DFT results

Task: estimate the RPBE//r2SCAN+rVV10 result for the reaction O-WF5* + H → O-WF4* + HF (ligand's removal by a hydrogen atom; following O-H* + WF6 → O-WF5* + HF; the grafted W is bonded to one O of the surface) on α-cristobalite SiO2(101) with 4.9 single silanols per nm² (1.63 nm² cell) (remark: not checked against measurements).
Answer: activation barrier (from the adsorbed state) 0.41 eV, transition-state energy (relative to the separated reactants) 0.42 eV and reverse barrier (from the adsorbed products) 1.29 eV

Q: What does ωB97M-V//r2SCAN+rVV10 give for the etch step (*Si)2(*SiH)SiH + HCl(g) → (*Si)2SiHCl + *SiH2 (HCl breaking the Si-Si dimer bond) on dimer-reconstructed Si(100)-(2×1) surface with each dimer atom capped by one H (1.18 nm² cell) (remark: r2SCAN+rVV10 missed its lab check on barriers)?
A: The activation barrier (from the adsorbed state) is 1.51 eV, the transition-state energy (relative to the separated reactants) is 1.36 eV, the reverse barrier is 2.38 eV and the overall barrier (largest rise from any state to a later one) is 1.51 eV.